Computed values

isolated Mo adatom on Al(111) under 1.5% biaxial compressive strain by transition-state theory on RPBE with r2SCAN+rVV10's prefactor (remark: not checked against measurements; functionals disagree on its spin; the prefactor is assumed, and may be tenfold off) -> single-path rate of place exchange between adatom and surface atom at 25 °C 7400 s⁻¹, single-path rate of place exchange between adatom and surface atom at 100 °C 410000 s⁻¹, single-path rate of place exchange between adatom and surface atom at 250 °C 3.9e+07 s⁻¹, single-path rate of place exchange between adatom and surface atom at 400 °C 4.9e+08 s⁻¹